Q: What does HSE06 give for a two-dimensional crystal of ScSbSe2Te [R3m] (1-layer) (remark: doubtful)?
A: The ionization energy is 4.94 eV.

Q: What does PBEsol give for the (100) facet of Au-In compound Au3In [Pmmn] (9.4 Å thick film)?
A: The average distance from each atom to its closest neighbor is 2.900 Å, the height difference between the highest and lowest nuclei in the film is 7.452 Å and the smallest interatomic separation is 2.884 Å.

Q: What does r2SCAN give for the SiGeO4(110) surface [I41md] (8.6 Å thick film)?
A: The average distance from each atom to its closest neighbor is 1.762 Å, the height difference between the highest and lowest nuclei in the film is 8.338 Å and the smallest interatomic separation is 1.694 Å.

Task: estimate the SevenNet-0 (machine-learned potential) result for a neutral missing O atom (next to 3 Al and 1 Cd) in cadmium zinc aluminum oxide CdZnAl4O8 [F-43m] (pure-element reservoirs, 28-atom supercell).
Answer: ΔEf 5.26 eV

Task: estimate the PBEsol result for the titanium bismuth aluminum oxide TiBi2AlO6 [R-3].
Answer: calculated band gap Eg 0.00 eV

Task: estimate the PBE result for the (001) facet of ZrTiO4 (zirconium titanate) [I41/a] (5.2 Å thick film).
Answer: electron affinity χ 4.13 eV

Q: What does PBEsol give for the (010) surface of Pd3P [Pnma] (3.7 Å film)?
A: The average distance from each atom to its closest neighbor is 2.286 Å, the height difference between the highest and lowest nuclei in the film is 2.663 Å and the smallest interatomic separation is 2.263 Å.

Task: estimate the HSE06 result for Pb substituting for Ga in gallium aluminum nitride GaAlN2 [R3m] (1 of 7 replaced).
Answer: calculated width of the largest electronic gap close to EF 1.675 eV, calculated ε(lowest unoccupied) − ε(highest occupied) 0.441 eV, net magnetic moment of the simulation cell (spin only) 0.973 Bohr magnetons and maximum local spin moment 0.208 Bohr magnetons

Q: What does PBEsol give for Mg3Cd2Be2ZnS8 [P2]?
A: The average electron effective mass is 0.23 m_0.

Q: What does WC give for Ge substituting for Al (4-fold site) in Sr-Al compound SrAl4 [I4/mmm] (1 of 20 replaced)?
A: The density of states within about 0.4 eV of the Fermi energy is 0.294 states/eV per atom.

Q: What does PBE give for the scandium indium gallium oxide ScInGa2O6 [Cm] (remark: doubtful)?
A: The mh* (harmonic average over directions) is 1.216 m_0.

Q: What does PBE give for KAgGeF6 [F-43m]?
A: The a-axis lattice constant is 8.582 Å.